When a C atom (in C8H13HfO; bonded to H, 2 C and Hf; one of 4 alike) of the adsorbed product of the step O-H* + Hf(MeCp)2Me(OMe) → O-Hf(MeCp)Me(OMe)* + MeCpH on hydroxylated (-111) face of monoclinic-phase HfO2 bearing 2.3 terminal and 2.3 bridging OH groups per square nanometer (surface coverage 0.76 nm⁻²) is calculated with HSE06 ΔSCF on r2SCAN+rVV10 geometries (remark: not checked against measurements; the product may have lower forms), the core-level C 1s binding-energy shift (relative to C bonded to H, 2 C and Hf in gaseous Hf(MeCp)2Me(OMe), a mean over 4 such atoms) is -0.18 eV.